Relaxed structures from a DFT study of these cases:
- an O vacancy with Mg in place of Hf beside it near the interface of monoclinic HfO2(001) on amorphous SiO2
- an O vacancy near the interface of monoclinic HfO2(001) on amorphous SiO2

They can include metastable forms and reference structures, such as a clean host or a free molecule. Learned potentials proposed many of the starting structures, and made any amorphous part.

A periodic cell (Hf49MgO177Si39, charge -2), relaxed in r2SCAN:
266
Lattice="11.4649 0 0 0.1224 11.5557 0 0 0 26.6217" pbc="T T T"
O 10.488 1.833 0.097
O 0.515 4.084 0.051
O 2.863 8.648 0.082
O 7.927 8.839 0.112
O 3.443 11.324 0.072
O 1.152 6.731 0.191
O 6.157 4.178 0.294
O 2.759 2.302 0.494
O 9.635 5.306 0.523
O 0.572 9.315 0.507
O 7.439 0.255 0.618
Hf 5.661 11.414 0.725
O 5.438 7.033 0.752
Hf 3.53 6.793 0.975
Hf 9.982 9.024 0.992
Hf 0.768 2.239 1.23
Hf 7.756 4.496 1.253
Hf 9.108 0.792 1.412
Hf 4.733 3.208 1.399
Hf 0.127 5.59 1.597
Hf 2.4 10.107 1.553
O 3.61 4.903 1.734
Hf 6.816 7.983 1.694
O 1.184 0.321 1.756
O 8.309 2.691 1.796
O 5.87 9.736 1.892
O 10.623 7.362 1.993
O 5.473 1.449 2.352
O 10.124 10.693 2.387
O 0.911 3.779 2.538
O 7.743 6.17 2.462
O 3.29 8.367 2.555
O 10.805 1.753 2.73
O 8.61 8.673 2.726
O 3.872 10.982 2.742
O 6.292 4.022 2.817
O 1.69 6.285 2.798
O 3.555 2.871 3.224
O 10.326 5.127 3.224
O 8.136 0.566 3.281
O 1.249 9.75 3.263
O 5.882 7.588 3.494
Hf 0.209 0.018 3.663
Hf 7.143 2.306 3.708
Hf 2.62 4.633 3.711
Hf 9.493 6.984 3.733
Hf 4.837 9.367 3.756
Hf 3.974 1.065 4.039
Hf 1.773 7.945 4.145
Hf 8.661 10.309 4.121
Hf 10.86 3.363 4.169
Hf 6.32 5.696 4.198
O 1.937 0.805 4.379
O 8.854 3.053 4.492
O 4.323 5.407 4.46
O 6.652 10.026 4.464
O 11.229 7.562 4.557
O 5.868 1.33 5.024
O 10.552 10.568 5.035
O 1.315 3.654 5.084
O 8.23 5.944 5.113
O 3.651 8.271 5.146
O 11.151 1.483 5.317
O 4.372 10.752 5.321
O 6.605 3.796 5.38
O 2.068 6.095 5.399
O 8.96 8.404 5.377
O 3.596 2.053 5.895
O 10.5 4.391 5.95
O 1.362 8.982 5.906
O 8.278 11.308 5.924
O 5.962 6.608 6.051
Hf 1.589 1.748 6.293
Hf 6.27 10.965 6.326
Hf 8.48 4.062 6.366
Hf 3.925 6.377 6.396
Hf 10.856 8.629 6.369
Hf 9.906 0.424 6.727
Hf 5.311 2.764 6.741
Hf 0.78 5.068 6.808
Hf 7.702 7.37 6.825
Hf 3.113 9.674 6.762
O 2.134 11.463 7.012
O 8.964 2.241 7.113
O 4.372 4.554 7.119
O 6.742 9.146 7.124
O 11.334 6.869 7.237
O 6.21 1.058 7.646
O 10.873 10.281 7.636
O 1.659 3.353 7.681
O 4.014 7.973 7.745
O 8.581 5.655 7.765
O 0.095 1.302 7.914
O 4.781 10.523 7.894
O 7.018 3.636 7.984
O 2.444 5.921 8.028
O 9.364 8.19 8.044
O 8.837 0.091 8.52
O 4.289 2.471 8.548
O 1.997 9.318 8.482
O 11.154 4.704 8.604
O 6.685 7.049 8.689
Hf 7.892 1.874 8.918
Hf 1.114 11.157 8.912
Hf 3.329 4.24 8.995
Hf 5.663 8.817 9.004
Hf 10.245 6.512 9.092
Hf 4.666 0.6 9.323
Hf 0.154 2.869 9.381
Hf 7.116 5.214 9.446
Hf 9.411 9.847 9.392
Hf 2.487 7.597 9.46
O 2.7 0.247 9.65
O 7.418 9.533 9.738
O 5.119 4.922 9.838
O 9.609 2.459 9.852
O 0.546 7.051 9.939
O 2.006 3.22 10.248
O 11.318 10.095 10.197
O 6.635 0.831 10.251
O 4.377 7.645 10.315
O 8.99 5.358 10.389
O 5.062 10.346 10.433
O 0.421 1.024 10.504
O 7.311 3.311 10.533
O 2.856 5.578 10.67
O 9.727 7.895 10.739
O 4.341 1.558 11.105
O 2.177 8.804 11.128
O 9.024 10.913 11.146
Mg 2.327 1.43 11.317
O 11.236 3.849 11.257
O 6.765 6.163 11.513
Hf 9.202 3.623 11.584
Hf 4.755 5.936 11.634
Hf 7.044 10.367 11.599
Hf 0.189 8.232 11.717
Hf 6.113 2.157 11.785
Hf 10.836 11.527 11.822
Hf 4.106 9.325 11.883
Hf 1.556 4.539 12.006
Hf 8.463 7.064 12.418
O 5.043 3.89 12.454
O 1.486 6.838 12.611
O 7.797 8.85 12.578
O 11.091 9.801 12.707
O 9.675 1.568 12.828
O 2.531 2.888 12.775
O 7.18 0.597 12.896
O 7.654 3.009 13.032
O 4.045 7.594 13.037
O 0.835 0.509 13.128
O 9.373 4.918 13.099
O 5.261 10.597 13.05
O 10.516 7.057 13.228
O 3.289 5.295 13.315
Si 3.949 3.197 13.48
Si 8.257 1.622 13.619
O 4.827 1.698 13.604
Si 2.735 6.796 13.619
O 0.496 4.736 13.673
Si 10.617 5.547 13.94
Si 4.97 0.163 14.214
O 1.671 9.747 14.267
O 8.071 6.832 14.408
Si 0.817 11.178 14.44
O 3.84 3.48 15.046
O 10.75 10.919 14.992
O 3.78 11.293 15.01
O 2.345 7.322 15.116
O 8.173 1.607 15.256
O 6.066 0.196 15.398
Si 1.692 8.743 15.548
O 10.429 5.346 15.557
O 9.005 9 15.63
O 1.355 0.273 15.817
Si 8.228 7.573 15.8
O 0.152 8.638 16.027
Si 10.385 9.715 16.009
Si 6.859 1.343 16.203
Si 2.853 11.133 16.306
O 5.973 2.702 16.421
O 6.765 7.819 16.433
Si 4.579 3.551 16.451
O 2.592 9.552 16.651
O 4.768 5.129 16.762
O 8.987 6.785 17.038
Si 10.249 5.785 17.09
O 3.519 2.965 17.521
O 10.259 10.34 17.489
O 3.372 0.31 17.589
O 0.126 6.534 17.612
O 7.187 0.752 17.68
O 4.561 7.675 17.666
Si 6.069 8.29 17.787
Si 4.194 6.11 17.916
O 6.292 9.879 17.877
O 2.614 5.955 18.127
O 10.037 4.612 18.243
Si 3.065 1.691 18.379
O 1.491 1.732 18.726
Si 7.026 11.063 18.698
Si 1.201 6.34 18.787
Si 10.07 10.575 19.054
O 6.638 7.683 19.198
O 4.972 5.627 19.253
O 8.468 10.667 19.353
O 10.739 0.363 19.473
O 1.353 7.698 19.637
O 3.972 1.725 19.703
Si 10.717 4.358 19.72
O 0.664 5.158 19.757
Si 0.383 1.458 19.877
O 10.758 9.366 19.9
O 5.958 11.381 19.871
O 11.013 2.816 20.067
Si 6.127 6.413 20.053
O 7.374 5.44 20.327
Si 0.735 8.906 20.488
O 1.827 10.117 20.451
Si 4.827 0.781 20.685
O 9.792 4.872 20.951
O 1.195 0.987 21.222
O 5.843 1.713 21.517
O 5.447 6.812 21.481
Si 8.32 5.021 21.568
Si 2.21 11.222 21.592
O 3.816 11.53 21.559
O 5.208 4.189 21.988
O 0.548 8.473 22.043
O 7.742 3.601 22.164
Si 6.24 3.002 22.385
Si 5.017 5.695 22.573
O 8.276 6.209 22.693
O 1.728 10.587 23.024
O 3.526 5.833 23.11
Si 0.737 9.323 23.409
O 6.054 2.478 23.911
O 5.992 5.825 23.856
O 10.763 9.818 23.926
Si 7.375 6.615 24.003
O 10.11 0.698 24.322
O 7.079 8.174 24.264
O 11.224 2.981 24.413
O 1.692 4.678 24.361
O 8.265 10.401 24.491
O 3.526 1.439 24.582
Si 3.2 5.184 24.574
O 1.317 8.393 24.591
O 10.692 5.499 24.749
Si 9.793 10.76 24.799
Si 4.798 2.438 24.914
O 4.133 3.9 24.921
Si 0.314 4.357 25.069
Si 11.082 1.603 25.202
O 8.136 6.032 25.309
Si 7.251 9.422 25.313
O 1.118 1.045 25.63
O 3.434 6.235 25.714
O 5.925 10.214 25.726
Si 9.68 6.224 25.78
Si 2.745 1.092 25.97
O 10.129 7.737 25.989
Si 1.362 8.217 26.197
O 5.208 1.844 26.377
O 9.966 10.76 26.409

A periodic cell (Hf49MgO177Si39, charge -1, net moment 1 μB), relaxed in r2SCAN:
266
Lattice="11.4649 0 0 0.1224 11.5557 0 0 0 26.6217" pbc="T T T"
O 10.494 1.828 0.103
O 0.528 4.077 0.053
O 2.874 8.639 0.09
O 7.934 8.834 0.117
O 3.45 11.316 0.085
O 1.161 6.728 0.195
O 6.155 4.164 0.3
O 2.773 2.293 0.505
O 9.643 5.295 0.53
O 0.583 9.309 0.51
O 7.449 0.247 0.624
Hf 5.672 11.403 0.712
O 5.447 7.015 0.764
Hf 3.538 6.779 0.971
Hf 9.992 9.015 0.987
Hf 0.778 2.229 1.229
Hf 7.759 4.487 1.249
Hf 9.119 0.784 1.41
Hf 4.732 3.192 1.395
Hf 0.134 5.581 1.591
Hf 2.408 10.095 1.556
O 3.612 4.891 1.746
Hf 6.822 7.98 1.692
O 1.194 0.312 1.771
O 8.311 2.683 1.804
O 5.864 9.726 1.895
O 10.631 7.352 1.999
O 5.476 1.441 2.361
O 10.131 10.685 2.396
O 0.915 3.77 2.543
O 7.748 6.16 2.465
O 3.295 8.354 2.566
O 10.814 1.743 2.738
O 8.616 8.665 2.729
O 6.296 4.014 2.822
O 1.691 6.274 2.808
O 3.868 10.966 2.768
O 3.549 2.852 3.232
O 10.333 5.116 3.232
O 8.144 0.557 3.288
O 1.249 9.734 3.267
O 5.892 7.579 3.504
Hf 0.214 0.002 3.663
Hf 7.145 2.293 3.701
Hf 2.621 4.617 3.708
Hf 9.5 6.971 3.725
Hf 4.842 9.352 3.761
Hf 3.975 1.051 4.04
Hf 1.779 7.933 4.14
Hf 8.667 10.3 4.114
Hf 10.863 3.35 4.164
Hf 6.323 5.683 4.188
O 1.941 0.776 4.407
O 8.857 3.04 4.499
O 4.325 5.391 4.469
O 6.657 10.027 4.462
O 11.235 7.555 4.562
O 5.869 1.312 5.033
O 10.555 10.551 5.045
O 1.314 3.635 5.094
O 8.23 5.928 5.117
O 3.654 8.251 5.159
O 11.154 1.467 5.331
O 4.378 10.729 5.347
O 6.603 3.775 5.386
O 2.068 6.077 5.41
O 8.961 8.386 5.378
O 3.598 2.041 5.904
O 1.367 8.98 5.912
O 8.285 11.293 5.933
O 10.5 4.375 5.96
O 5.964 6.583 6.058
Hf 1.592 1.73 6.298
Hf 6.281 10.961 6.319
Hf 8.481 4.045 6.36
Hf 3.929 6.352 6.389
Hf 10.86 8.619 6.36
Hf 9.916 0.409 6.727
Hf 5.316 2.74 6.736
Hf 0.775 5.054 6.802
Hf 7.712 7.342 6.803
Hf 3.111 9.653 6.763
O 8.969 2.228 7.124
O 4.364 4.525 7.131
O 6.734 9.12 7.102
O 2.165 11.454 7.061
O 11.324 6.851 7.232
O 10.88 10.267 7.648
O 6.215 1.046 7.655
O 1.66 3.344 7.697
O 8.582 5.641 7.77
O 4.017 7.951 7.76
O 0.11 1.282 7.932
O 4.798 10.503 7.933
O 7.014 3.624 7.992
O 2.447 5.918 8.039
O 9.361 8.181 8.041
O 8.834 0.078 8.526
O 1.995 9.276 8.493
O 4.273 2.424 8.558
O 11.162 4.701 8.622
O 6.677 7.03 8.681
Hf 7.902 1.865 8.912
Hf 5.677 8.805 8.947
Hf 1.127 11.131 8.93
Hf 3.314 4.208 8.988
Hf 10.243 6.5 9.081
Hf 4.662 0.587 9.344
Hf 0.173 2.859 9.394
Hf 7.102 5.199 9.44
Hf 9.408 9.832 9.37
Hf 2.492 7.562 9.462
O 2.743 0.115 9.733
O 7.418 9.514 9.737
O 5.094 4.904 9.848
O 9.619 2.448 9.861
O 0.531 7.1 9.923
O 11.288 10.099 10.209
O 6.625 0.82 10.255
O 2.022 3.203 10.275
O 8.966 5.373 10.402
O 4.419 7.727 10.37
O 0.452 1.007 10.504
O 7.315 3.297 10.534
O 5.172 10.216 10.514
O 2.829 5.603 10.647
O 9.685 7.908 10.744
O 4.351 1.536 11.126
O 2.116 8.87 11.114
O 9.01 10.94 11.149
O 11.243 3.852 11.264
Mg 2.332 1.332 11.413
O 6.719 6.133 11.515
Hf 9.211 3.62 11.586
Hf 4.707 5.921 11.623
Hf 7.091 10.459 11.591
Hf 0.122 8.258 11.716
Hf 6.119 2.172 11.792
Hf 10.836 11.554 11.827
Hf 3.874 9.486 11.889
Hf 1.567 4.534 12.025
Hf 8.413 7.037 12.381
O 7.528 8.777 12.428
O 5.008 3.859 12.461
O 1.457 6.906 12.589
O 11.036 9.828 12.719
O 9.674 1.615 12.816
O 2.525 2.887 12.814
O 7.212 0.626 12.899
O 7.64 3.037 13.043
O 3.998 7.747 13
O 5.317 10.584 13.043
O 0.809 0.552 13.129
O 9.354 4.938 13.086
O 10.474 7.078 13.197
O 3.304 5.41 13.26
Si 3.964 3.108 13.499
O 4.814 1.642 13.636
Si 8.269 1.666 13.638
Si 2.72 6.892 13.583
O 0.486 4.783 13.655
Si 10.596 5.579 13.929
Si 5.003 0.101 14.242
O 1.662 9.791 14.262
O 8.051 6.894 14.367
Si 0.839 11.239 14.458
O 3.867 3.539 15.022
O 10.781 10.987 15.028
O 2.329 7.367 15.091
O 3.858 11.152 15.063
O 8.197 1.64 15.268
O 6.125 0.195 15.393
O 10.407 5.373 15.537
Si 1.649 8.769 15.539
O 8.972 9.076 15.544
O 1.442 0.348 15.782
Si 8.22 7.638 15.764
O 0.096 8.638 15.956
Si 10.361 9.748 15.986
Si 6.879 1.358 16.214
Si 2.874 11.121 16.329
O 5.975 2.708 16.4
Si 4.589 3.57 16.445
O 6.764 7.852 16.415
O 2.499 9.568 16.684
O 4.784 5.139 16.776
O 9.017 6.876 16.99
Si 10.25 5.838 17.069
O 3.518 2.956 17.484
O 10.227 10.304 17.487
O 3.396 0.304 17.603
O 0.145 6.56 17.577
O 7.195 0.773 17.691
O 4.567 7.693 17.655
Si 6.075 8.308 17.782
Si 4.2 6.129 17.919
O 6.3 9.897 17.873
O 2.619 5.971 18.115
O 10.012 4.673 18.222
Si 3.073 1.698 18.372
O 1.498 1.732 18.706
Si 7.024 11.079 18.706
Si 1.204 6.357 18.77
Si 10.062 10.575 19.052
O 6.647 7.692 19.186
O 4.968 5.652 19.262
O 10.742 0.366 19.428
O 8.464 10.681 19.363
O 1.346 7.71 19.627
O 3.981 1.757 19.694
Si 10.706 4.378 19.689
O 0.657 5.17 19.724
Si 0.375 1.468 19.846
O 10.751 9.376 19.907
O 5.945 11.393 19.867
O 10.997 2.827 20.002
Si 6.134 6.429 20.056
O 7.379 5.453 20.326
O 1.819 10.129 20.446
Si 0.733 8.914 20.487
Si 4.819 0.8 20.681
O 9.795 4.873 20.937
O 1.171 1.001 21.203
O 3.674 0.003 21.547
O 5.84 1.718 21.519
O 5.462 6.825 21.488
Si 8.326 5.021 21.562
Si 2.192 11.241 21.582
O 5.217 4.197 21.986
O 0.555 8.476 22.042
O 7.748 3.6 22.156
Si 6.246 3.006 22.382
Si 5.028 5.701 22.572
O 8.289 6.2 22.698
O 1.714 10.606 23.018
O 3.536 5.833 23.112
Si 0.744 9.328 23.406
O 6.062 2.481 23.91
O 5.998 5.822 23.861
O 10.768 9.805 23.939
Si 7.386 6.604 24.004
O 10.122 0.691 24.328
O 7.097 8.165 24.266
O 11.237 2.974 24.416
O 1.7 4.678 24.361
O 8.272 10.401 24.499
O 3.533 1.428 24.587
Si 3.21 5.177 24.571
O 1.334 8.402 24.591
O 10.699 5.49 24.755
Si 9.801 10.754 24.803
Si 4.807 2.431 24.91
O 4.135 3.889 24.929
Si 0.325 4.351 25.068
Si 11.091 1.598 25.206
O 8.139 6.021 25.318
Si 7.263 9.412 25.311
O 1.126 1.046 25.652
O 3.444 6.223 25.718
O 5.933 10.2 25.727
Si 9.684 6.212 25.783
Si 2.757 1.085 25.975
O 10.134 7.724 25.997
Si 1.375 8.213 26.194
O 5.217 1.831 26.377
O 9.972 10.756 26.418

A periodic cell (Hf49MgO177Si39), relaxed in r2SCAN:
266
Lattice="11.4649 0 0 0.1224 11.5557 0 0 0 26.6217" pbc="T T T"
O 10.489 1.835 0.105
O 0.528 4.082 0.054
O 2.877 8.644 0.093
O 7.934 8.841 0.121
O 3.446 11.32 0.092
O 1.169 6.734 0.203
O 6.143 4.166 0.304
O 2.774 2.297 0.51
O 9.642 5.299 0.539
O 0.584 9.313 0.51
O 7.447 0.252 0.629
Hf 5.672 11.405 0.697
O 5.455 7.014 0.766
Hf 3.544 6.783 0.957
Hf 9.992 9.021 0.982
Hf 0.776 2.236 1.224
Hf 7.751 4.495 1.244
Hf 9.118 0.791 1.407
Hf 4.719 3.194 1.39
Hf 0.132 5.588 1.587
Hf 2.403 10.098 1.555
Hf 6.821 7.991 1.69
O 1.192 0.318 1.782
O 8.302 2.691 1.808
O 3.604 4.9 1.753
O 5.852 9.73 1.897
O 10.632 7.36 2.008
O 5.469 1.45 2.368
O 10.127 10.694 2.403
O 0.91 3.777 2.542
O 7.747 6.167 2.47
O 3.29 8.357 2.575
O 10.811 1.751 2.741
O 8.614 8.673 2.733
O 6.29 4.025 2.825
O 1.676 6.279 2.828
O 3.857 10.97 2.779
O 3.533 2.853 3.231
O 10.331 5.123 3.24
O 8.142 0.565 3.293
O 1.242 9.736 3.274
O 5.889 7.584 3.509
Hf 0.208 0.004 3.659
Hf 7.137 2.298 3.693
Hf 2.616 4.622 3.704
Hf 9.5 6.977 3.719
Hf 4.835 9.355 3.76
Hf 3.968 1.056 4.035
Hf 1.776 7.939 4.142
Hf 8.664 10.308 4.109
Hf 10.856 3.355 4.156
Hf 6.319 5.689 4.179
O 1.935 0.769 4.428
O 8.849 3.049 4.503
O 4.32 5.396 4.478
O 6.652 10.041 4.461
O 11.233 7.561 4.576
O 5.861 1.312 5.039
O 1.303 3.639 5.095
O 8.223 5.931 5.122
O 10.55 10.553 5.055
O 3.651 8.251 5.176
O 11.146 1.471 5.335
O 6.591 3.776 5.391
O 2.065 6.081 5.428
O 8.954 8.388 5.383
O 4.368 10.729 5.356
O 3.59 2.055 5.903
O 1.367 8.996 5.929
O 8.281 11.297 5.941
O 10.493 4.383 5.968
O 5.963 6.586 6.065
Hf 1.587 1.738 6.294
Hf 6.276 10.978 6.306
Hf 8.473 4.051 6.351
Hf 3.934 6.356 6.383
Hf 10.856 8.632 6.356
Hf 9.912 0.419 6.723
Hf 5.307 2.742 6.73
Hf 0.761 5.066 6.788
Hf 7.715 7.34 6.791
Hf 3.111 9.66 6.771
O 8.958 2.234 7.127
O 4.353 4.529 7.145
O 6.726 9.122 7.092
O 2.19 11.473 7.108
O 11.324 6.868 7.247
O 6.206 1.058 7.659
O 1.646 3.366 7.695
O 10.886 10.278 7.663
O 8.582 5.651 7.778
O 4.018 7.947 7.788
O 0.109 1.293 7.929
O 4.794 10.515 7.934
O 7.005 3.635 7.994
O 9.357 8.191 8.046
O 2.441 5.938 8.06
O 8.84 0.094 8.536
O 2.007 9.277 8.533
O 4.241 2.41 8.562
O 11.16 4.729 8.636
O 6.666 7.029 8.693
Hf 7.883 1.869 8.902
Hf 5.703 8.82 8.911
Hf 1.126 11.142 8.942
Hf 3.3 4.204 8.979
Hf 10.237 6.517 9.08
Hf 4.636 0.583 9.353
Hf 0.138 2.875 9.376
Hf 7.097 5.196 9.434
Hf 2.486 7.539 9.441
Hf 9.425 9.846 9.358
O 7.433 9.54 9.705
O 2.727 0.085 9.835
O 9.595 2.476 9.853
O 5.086 4.881 9.862
O 0.544 7.147 9.937
O 11.301 10.097 10.227
O 6.594 0.812 10.254
O 1.995 3.213 10.268
O 8.95 5.383 10.407
O 4.426 7.755 10.437
O 0.415 1.029 10.488
O 7.289 3.289 10.54
O 5.176 10.184 10.492
O 2.836 5.604 10.661
O 9.681 7.916 10.758
O 4.326 1.534 11.142
O 2.159 8.976 11.2
O 9.013 10.934 11.15
O 11.222 3.85 11.271
Mg 2.281 1.433 11.355
O 6.708 6.095 11.542
Hf 9.191 3.634 11.586
Hf 7.09 10.466 11.557
Hf 4.719 5.806 11.669
Hf 0.104 8.264 11.746
Hf 6.11 2.15 11.8
Hf 3.958 9.254 11.831
Hf 10.837 11.553 11.829
Hf 1.543 4.538 12.025
Hf 8.395 7.041 12.376
O 7.414 8.749 12.372
O 4.993 3.826 12.501
O 1.487 6.932 12.584
O 11.016 9.83 12.735
O 9.685 1.585 12.832
O 2.495 2.878 12.805
O 7.199 0.606 12.893
O 0.937 0.474 13.041
O 7.645 3.01 13.037
O 4.07 7.625 13.021
O 5.215 10.587 12.981
O 9.327 4.955 13.089
O 10.476 7.082 13.181
O 3.26 5.348 13.285
Si 3.925 3.064 13.523
O 4.773 1.601 13.644
Si 8.272 1.639 13.64
O 0.467 4.806 13.648
Si 2.722 6.842 13.607
Si 10.572 5.59 13.936
Si 4.997 0.059 14.239
O 1.708 9.764 14.234
O 8.085 6.955 14.359
Si 0.908 11.228 14.418
O 3.812 3.484 15.043
O 10.847 11.019 14.993
O 2.351 7.357 15.099
O 3.893 11.063 15.085
O 8.197 1.615 15.264
O 6.148 0.155 15.354
O 10.394 5.388 15.54
Si 1.655 8.759 15.531
O 8.981 9.148 15.528
O 1.507 0.365 15.723
Si 8.25 7.698 15.763
O 11.555 8.641 15.897
Si 10.39 9.79 15.96
Si 6.871 1.327 16.201
Si 2.892 11.106 16.338
O 5.956 2.671 16.36
Si 4.576 3.542 16.448
O 6.788 7.88 16.404
O 4.782 5.117 16.743
O 2.463 9.567 16.695
O 9.065 6.948 16.98
Si 10.268 5.875 17.074
O 3.527 2.948 17.514
O 10.293 10.349 17.459
O 3.415 0.297 17.6
O 0.184 6.573 17.558
O 4.582 7.67 17.625
O 7.176 0.756 17.68
Si 6.079 8.303 17.774
Si 4.219 6.107 17.902
O 6.27 9.895 17.875
O 2.64 5.957 18.116
O 10.014 4.719 18.228
Si 3.082 1.681 18.39
O 1.505 1.698 18.705
Si 7.022 11.062 18.705
Si 1.229 6.363 18.767
Si 10.082 10.576 19.033
O 5.007 5.626 19.229
O 6.656 7.683 19.172
O 8.477 10.652 19.314
O 10.734 0.37 19.452
O 1.377 7.716 19.623
O 3.993 1.733 19.706
Si 10.716 4.393 19.69
O 0.665 5.186 19.721
Si 0.379 1.468 19.852
O 10.771 9.365 19.87
O 5.968 11.382 19.886
O 11.013 2.839 19.975
Si 6.15 6.417 20.044
O 7.4 5.454 20.329
O 1.825 10.14 20.446
Si 0.747 8.918 20.477
Si 4.834 0.784 20.699
O 9.811 4.869 20.948
O 1.179 1.01 21.21
O 5.852 1.708 21.532
O 5.457 6.813 21.466
Si 8.34 5.019 21.57
Si 2.197 11.246 21.588
O 3.805 11.55 21.563
O 5.224 4.189 21.982
O 0.552 8.485 22.033
O 7.757 3.599 22.162
Si 6.255 3.003 22.385
Si 5.03 5.695 22.558
O 8.301 6.196 22.709
O 1.713 10.609 23.022
O 3.539 5.826 23.103
Si 0.743 9.329 23.402
O 6.065 2.486 23.917
O 5.997 5.825 23.85
O 10.769 9.803 23.946
Si 7.387 6.601 24.006
O 10.124 0.693 24.329
O 7.102 8.162 24.27
O 11.237 2.979 24.416
O 1.699 4.688 24.362
O 8.273 10.405 24.503
O 3.532 1.428 24.589
Si 3.212 5.178 24.563
O 1.333 8.401 24.589
O 10.694 5.493 24.76
Si 9.803 10.757 24.803
Si 4.806 2.432 24.909
O 4.13 3.889 24.937
Si 0.324 4.356 25.066
Si 11.088 1.604 25.205
O 8.131 6.018 25.329
Si 7.265 9.412 25.307
O 1.123 1.057 25.666
O 3.45 6.227 25.711
O 5.934 10.199 25.727
Si 9.678 6.212 25.787
Si 2.756 1.089 25.977
O 10.131 7.723 26.008
Si 1.377 8.218 26.191
O 5.213 1.83 26.379
O 9.971 10.762 26.421
